Computed values

| Crystal | System | Method | Remark | Transition-state energy relative to the gas-phase reactant [eV] |
|---|---|---|---|---|
| elementary step CH3OH* → CH3O* + H* on CH2CHCHCH2-covered Ru(0001) with 2.0 preadsorbed CH2CHCHCH2 per nm² | surface cell area 1.02 nm² | rev-vdW-DF2 | this method missed its lab check on clean surfaces' barriers; any barrier to entering the layer is left out | -0.04 |